* AuCs3Se (P63/mmc), constrained to the Cs3AuS lattice: rSCAN hole mass (harmonic mean over directions) 2.094 m_e
* ordered CsNbI1.5Br1.5 (Amm2): PBE (remark: doubtful) hole mass (harmonic mean over directions) 1.217 m_e